{"compound": "protolysis of Ta(C5H5)(CO)4 with HBr in the gas phase, yielding TaBr(CO)4 + CpH", "method": "transition-state theory with Eckart tunneling on ωB97M-V//ωB97X-D3(BJ)", "remark": "this method missed its lab check on rates", "log10 of the rate constant in cm³ molecule⁻¹ s⁻¹ (100 °C, high-pressure limit)": -33.5, "log10 of the rate constant in cm³ molecule⁻¹ s⁻¹ (200 °C, high-pressure limit)": -29.3, "log10 of the rate constant in cm³ molecule⁻¹ s⁻¹ (300 °C, high-pressure limit)": -26.6, "log10 of the rate constant in cm³ molecule⁻¹ s⁻¹ (400 °C, high-pressure limit)": -24.6}
{"compound": "gas-phase abstraction Sc(Me-amd)3 + H → Sc(CH3NC(CH2)NCH3)(Me-amd)2 + H2", "system": "Me-amd: N,N'-dimethylacetamidinate", "method": "transition-state theory with Eckart tunneling on ωB97M-V//ωB97X-D3(BJ)", "remark": "not checked against measurements", "log10 of the rate constant in cm³ molecule⁻¹ s⁻¹ (100 °C, high-pressure limit)": -15.2, "log10 of the rate constant in cm³ molecule⁻¹ s⁻¹ (200 °C, high-pressure limit)": -14.3, "log10 of the rate constant in cm³ molecule⁻¹ s⁻¹ (300 °C, high-pressure limit)": -13.7, "log10 of the rate constant in cm³ molecule⁻¹ s⁻¹ (400 °C, high-pressure limit)": -13.2}
{"compound": "the gas-phase ligand exchange Ti(CH3)Cl3 + SiH3N(CH3)2 → Ti(N(CH3)2)Cl3 + SiH3CH3", "method": "transition-state theory with Eckart tunneling on r2SCAN-D4//ωB97X-D3(BJ)", "remark": "not checked against measurements", "log10 of the rate constant in cm³ molecule⁻¹ s⁻¹ (100 °C, high-pressure limit)": -25.4, "log10 of the rate constant in cm³ molecule⁻¹ s⁻¹ (200 °C, high-pressure limit)": -23.7, "log10 of the rate constant in cm³ molecule⁻¹ s⁻¹ (300 °C, high-pressure limit)": -22.5, "log10 of the rate constant in cm³ molecule⁻¹ s⁻¹ (400 °C, high-pressure limit)": -21.7}
{"compound": "gas-phase formation of TaH3I2 and SiH3I from TaH2I3 and SiH4 via ligand exchange", "method": "transition-state theory with Eckart tunneling on PW6B95-D3(BJ)//ωB97X-D3(BJ)", "remark": "not checked against measurements", "log10 of the rate constant in cm³ molecule⁻¹ s⁻¹ (100 °C, high-pressure limit)": -23.9, "log10 of the rate constant in cm³ molecule⁻¹ s⁻¹ (200 °C, high-pressure limit)": -21.8, "log10 of the rate constant in cm³ molecule⁻¹ s⁻¹ (300 °C, high-pressure limit)": -20.3, "log10 of the rate constant in cm³ molecule⁻¹ s⁻¹ (400 °C, high-pressure limit)": -19.3}
{"compound": "bimolecular oxidative-addition reaction between Ru(CO)3(g) and HF(g) producing RuHF(CO)3(g)", "method": "transition-state theory with Eckart tunneling on r2SCAN-D4//ωB97X-D3(BJ)", "remark": "the same calculation in ωB97M-V missed its lab check on rates; overstated, as the saddle lies below the reactants; may be far slower at low pressure", "log10 of the rate constant in cm³ molecule⁻¹ s⁻¹ (100 °C, high-pressure limit)": -9.6, "log10 of the rate constant in cm³ molecule⁻¹ s⁻¹ (200 °C, high-pressure limit)": -10.2, "log10 of the rate constant in cm³ molecule⁻¹ s⁻¹ (300 °C, high-pressure limit)": -10.6, "log10 of the rate constant in cm³ molecule⁻¹ s⁻¹ (400 °C, high-pressure limit)": -11.0}
{"compound": "gas-phase protolysis SiH(N(CH3)2)3 + PH3 → CH3N(CH3)SiH(PH2)N(CH3)CH3 + HN(CH3)2", "method": "transition-state theory with Eckart tunneling on ωB97M-V//ωB97X-D3(BJ)", "remark": "this method missed its lab check on rates", "log10 of the rate constant in cm³ molecule⁻¹ s⁻¹ (100 °C, high-pressure limit)": -34.3, "log10 of the rate constant in cm³ molecule⁻¹ s⁻¹ (200 °C, high-pressure limit)": -30.0, "log10 of the rate constant in cm³ molecule⁻¹ s⁻¹ (300 °C, high-pressure limit)": -27.1, "log10 of the rate constant in cm³ molecule⁻¹ s⁻¹ (400 °C, high-pressure limit)": -25.0}
{"compound": "gas-phase reaction PtCl2(CO)2 + HBr → PtBrCl(CO)2 + HCl", "method": "transition-state theory with Eckart tunneling on PBE0-D3(BJ)//ωB97X-D3(BJ)", "remark": "the same calculation in ωB97M-V missed its lab check on rates", "log10 of the rate constant in cm³ molecule⁻¹ s⁻¹ (100 °C, high-pressure limit)": -19.8, "log10 of the rate constant in cm³ molecule⁻¹ s⁻¹ (200 °C, high-pressure limit)": -18.4, "log10 of the rate constant in cm³ molecule⁻¹ s⁻¹ (300 °C, high-pressure limit)": -17.5, "log10 of the rate constant in cm³ molecule⁻¹ s⁻¹ (400 °C, high-pressure limit)": -16.8}
{"compound": "the gas-phase ligand exchange SiH2(OCH3)2 + AlH3 → SiH3OCH3 + AlH2(CH3O)", "method": "transition-state theory with Eckart tunneling on PW6B95-D3(BJ)//ωB97X-D3(BJ)", "remark": "not checked against measurements; overstated, as the saddle lies below the reactants", "log10 of the rate constant in cm³ molecule⁻¹ s⁻¹ (100 °C, high-pressure limit)": -9.3, "log10 of the rate constant in cm³ molecule⁻¹ s⁻¹ (200 °C, high-pressure limit)": -9.3, "log10 of the rate constant in cm³ molecule⁻¹ s⁻¹ (300 °C, high-pressure limit)": -9.4, "log10 of the rate constant in cm³ molecule⁻¹ s⁻¹ (400 °C, high-pressure limit)": -9.8}
{"compound": "gas-phase reaction WBr4I + HI → WBr3I2 + HBr", "method": "transition-state theory with Eckart tunneling on ωB97M-V//ωB97X-D3(BJ)", "remark": "this method missed its lab check on rates; strong spin-orbit coupling is left out", "log10 of the rate constant in cm³ molecule⁻¹ s⁻¹ (100 °C, high-pressure limit)": -18.0, "log10 of the rate constant in cm³ molecule⁻¹ s⁻¹ (200 °C, high-pressure limit)": -17.2, "log10 of the rate constant in cm³ molecule⁻¹ s⁻¹ (300 °C, high-pressure limit)": -16.6, "log10 of the rate constant in cm³ molecule⁻¹ s⁻¹ (400 °C, high-pressure limit)": -16.1}
{"compound": "gas-phase insertion TaH3Cp2 + SiH2 → TaH2(SiH3)Cp2", "method": "transition-state theory with Eckart tunneling on PBE0-D3(BJ)//ωB97X-D3(BJ)", "remark": "the same calculation in ωB97M-V missed its lab check on rates; in ωB97M-V at 300 °C it's limited by collisions, so only an upper bound; overstated, as the saddle lies below the reactants; may be far slower at low pressure", "log10 of the rate constant in cm³ molecule⁻¹ s⁻¹ (100 °C, high-pressure limit)": -9.4, "log10 of the rate constant in cm³ molecule⁻¹ s⁻¹ (200 °C, high-pressure limit)": -9.3, "log10 of the rate constant in cm³ molecule⁻¹ s⁻¹ (300 °C, high-pressure limit)": -9.3, "log10 of the rate constant in cm³ molecule⁻¹ s⁻¹ (400 °C, high-pressure limit)": -9.2}
{"compound": "the gas-phase protolysis Ru(C2H5)Cp(CO)2 + CH3SH → Ru(C2H5)(CH3S)(CO)2 + CpH", "method": "transition-state theory with Eckart tunneling on PW6B95-D3(BJ)//ωB97X-D3(BJ)", "remark": "the same calculation in ωB97M-V missed its lab check on rates; part of the path wasn't followed, so the barrier may be higher", "log10 of the rate constant in cm³ molecule⁻¹ s⁻¹ (100 °C, high-pressure limit)": -31.7, "log10 of the rate constant in cm³ molecule⁻¹ s⁻¹ (200 °C, high-pressure limit)": -28.2, "log10 of the rate constant in cm³ molecule⁻¹ s⁻¹ (300 °C, high-pressure limit)": -25.9, "log10 of the rate constant in cm³ molecule⁻¹ s⁻¹ (400 °C, high-pressure limit)": -24.2}
{"compound": "gas-phase reaction TiCl4 + HBr → TiBrCl3 + HCl", "method": "transition-state theory with Eckart tunneling on CCSD(T)//ωB97X-D3(BJ)", "remark": "the same calculation in ωB97M-V missed its lab check on rates; its basis overbinds saddles with such heavy atoms, so the barrier is probably too low", "log10 of the rate constant in cm³ molecule⁻¹ s⁻¹ (100 °C, high-pressure limit)": -20.9, "log10 of the rate constant in cm³ molecule⁻¹ s⁻¹ (200 °C, high-pressure limit)": -19.1, "log10 of the rate constant in cm³ molecule⁻¹ s⁻¹ (300 °C, high-pressure limit)": -17.9, "log10 of the rate constant in cm³ molecule⁻¹ s⁻¹ (400 °C, high-pressure limit)": -17.0}
{"compound": "the gas-phase protolysis YCp3 + HI → YCp2I + CpH", "method": "transition-state theory with Eckart tunneling on PBE0-D3(BJ)//ωB97X-D3(BJ)", "remark": "the same calculation in ωB97M-V missed its lab check on rates", "log10 of the rate constant in cm³ molecule⁻¹ s⁻¹ (100 °C, high-pressure limit)": -11.7, "log10 of the rate constant in cm³ molecule⁻¹ s⁻¹ (200 °C, high-pressure limit)": -12.0, "log10 of the rate constant in cm³ molecule⁻¹ s⁻¹ (300 °C, high-pressure limit)": -12.2, "log10 of the rate constant in cm³ molecule⁻¹ s⁻¹ (400 °C, high-pressure limit)": -12.3}
{"compound": "gas-phase reaction RuF5 + HCOOH → Ru(HCOO)F4 + HF", "method": "transition-state theory with Eckart tunneling on PW6B95-D3(BJ)//ωB97X-D3(BJ)", "remark": "the same calculation in ωB97M-V missed its lab check on rates; overstated, as the saddle lies below the reactants", "log10 of the rate constant in cm³ molecule⁻¹ s⁻¹ (100 °C, high-pressure limit)": -9.5, "log10 of the rate constant in cm³ molecule⁻¹ s⁻¹ (200 °C, high-pressure limit)": -9.6, "log10 of the rate constant in cm³ molecule⁻¹ s⁻¹ (300 °C, high-pressure limit)": -10.2, "log10 of the rate constant in cm³ molecule⁻¹ s⁻¹ (400 °C, high-pressure limit)": -10.7}
{"compound": "gas-phase reaction Rh(CH2CHCH2)3 + HBr → Rh(CH2CHCH2)2Br + CH3CHCH2", "method": "transition-state theory with Eckart tunneling on PW6B95-D3(BJ)//ωB97X-D3(BJ)", "remark": "the same calculation in ωB97M-V missed its lab check on rates", "log10 of the rate constant in cm³ molecule⁻¹ s⁻¹ (100 °C, high-pressure limit)": -16.9, "log10 of the rate constant in cm³ molecule⁻¹ s⁻¹ (200 °C, high-pressure limit)": -16.3, "log10 of the rate constant in cm³ molecule⁻¹ s⁻¹ (300 °C, high-pressure limit)": -15.8, "log10 of the rate constant in cm³ molecule⁻¹ s⁻¹ (400 °C, high-pressure limit)": -15.5}
{"compound": "gas-phase protolysis NbCp(CO)4 + HCl → NbCl(CO)4 + CpH", "method": "transition-state theory with Eckart tunneling on PW6B95-D3(BJ)//ωB97X-D3(BJ)", "remark": "the same calculation in ωB97M-V missed its lab check on rates; a lower saddle may exist", "log10 of the rate constant in cm³ molecule⁻¹ s⁻¹ (100 °C, high-pressure limit)": -33.8, "log10 of the rate constant in cm³ molecule⁻¹ s⁻¹ (200 °C, high-pressure limit)": -29.5, "log10 of the rate constant in cm³ molecule⁻¹ s⁻¹ (300 °C, high-pressure limit)": -26.6, "log10 of the rate constant in cm³ molecule⁻¹ s⁻¹ (400 °C, high-pressure limit)": -24.6}